First-principles data

LiMnSb (P4/nmm) by r2SCAN+rVV10 → D_calc 4.94 g/cc, E_compound − E_competing phases -63 meV atom⁻¹, cohesion energy 3.12 eV atom⁻¹
SnHf2C (R-3m) by r2SCAN meta-GGA → formation energy -0.8 eV atom⁻¹
Cd2Cs (Cmcm) by r2SCAN meta-GGA → D_calc 5.56 g/cc, E_compound − E_competing phases 28 meV atom⁻¹, cohesion energy 1.00 eV atom⁻¹, electronic DOS g(E_F) 0.58 per eV per atom
AlRbSiTe4 (C2/c) by r2SCAN+rVV10 → mean atomic volume 40 Å^3/atom
Na2KB3O6 (P2_1/c) by r2SCAN meta-GGA → D_calc 2.49 g/cc, E_compound − E_competing phases 14 meV atom⁻¹, cohesion energy 5.65 eV atom⁻¹
inverse Heusler CoFe2Si by r2SCAN, Reuss's bound at 300 K → bulk modulus in the Reuss approximation at T = 300 K from the r2SCAN meta-GGA 203.3 GPa
YGe2Br6F (P-6m2) by the Bethe-Salpeter equation (on r2SCAN's bands) → Bethe-Salpeter binding energy E_b of the first singlet exciton 0.255 eV, ΔE_ST 1.0 meV
ZrRb2S2F2 (C2/m) by r2SCAN+rVV10 → computed band gap E_g 2.1 eV